First-principles data

We ran HSE06 hybrid DFT on Cs₅Bi₃B₂S₁₀ (space group P2/m) and found that its calculated minimum direct band gap is 2.34 eV.

When barium thorate (BaThO₃) (space group Pnma) is calculated with r2SCAN meta-GGA, the calculated minimum direct band gap is 4.71 eV.

When Ca₅Pb₉MnSi₉O₃₃ (space group P6̄) is calculated with r2SCAN meta-GGA, the calculated minimum direct band gap is 2.05 eV.

We ran HSE06 hybrid DFT on tetragonal KN3 (space group I4/mcm) and found that its calculated minimum direct band gap is 5.57 eV.